| crystal | space group | functional | workfunction [eV] |
|---|---|---|---|
| CsCl-type CoGa(221) slab | - | r²SCAN | 4.60 |
| Zr3O(10-10) slab | R-3c | PBEsol | 3.14 |